## C38H22 [P21/c], at 2 GPa
r2SCAN+D3(BJ) results
remark: doubtful: two programs disagree under rVV10
reciprocal of the direction-averaged inverse hole effective mass: 2.360 m_e

## InGaO3 [Cmc21], +1% biaxial strain in the (010) plane
HSE06+D3 results
a-axis lattice constant: 3.281 Å
lattice parameter b: 15.04 Å
c-axis length: 5.209 Å
mass density: 6.007 g cm⁻³
average distance from each atom to its closest neighbor: 1.910 Å
shortest In–X distance (X in the first shell): 2.120 Å

## Zn2Ir3Sr [P6/mmm]
SevenNet-0 (machine-learned potential) results
remark: without LO-TO splitting
maximum zone-center phonon frequency (no LO-TO splitting): 196 cm-1

## MgH2 [Fm-3m]
GAM results
DOS within ~0.2 eV of E_F: 0.057 states/eV per atom
second-order elastic constant C11: 149.1 GPa
second-order elastic constant C12: 8.97 GPa
second-order elastic constant C44: -0.23 GPa

## Ag7Ga3 [C2/m]
SevenNet-0 (machine-learned potential) results
bulk modulus B_0: 76 GPa

## Al2Te2S3 [C2/m]
HSE06+D3 results
remark: doubtful: two programs disagree under rev-vdW-DF2
c-axis length: 9.115 Å

## AlInBAs3 [P3m1], P3m1-ordered, unlike-pair fraction 50%
LDA results
remark: doubtful: it includes the strain energy of another functional's geometry
enthalpy of formation: 0.00 eV per atom

## Cu3PtRh3 [R3m]
WC results
remark: doubtful: it includes the strain energy of another functional's geometry
enthalpy of formation: 0.06 eV per atom

## PbSnTeSe [Pmm2], -1.5% uniaxial strain along [100]
MS-B86bl results
elastic strain energy: 1.230 meV per atom
uniaxial tensile stress (negative in compression): -0.731 GPa

## In2ScSiS2 [C2/c]
r²SCAN results
average volume per atom: 22.0 Å^3/atom

## Mo2TiWS8 [Imm2], +2.4% [001] uniaxial strain
rev-vdW-DF2 results
DOS within ~0.4 eV of E_F: 0.301 states/eV per atom
elastic strain energy: 5.678 meV per atom
uniaxial tensile stress (negative in compression): 4.362 GPa

## Ca2NiPdO6 [R3]
PET-OMat-S (machine-learned potential) results
remark: without LO-TO splitting
maximum zone-center phonon frequency (no LO-TO splitting): 623 cm-1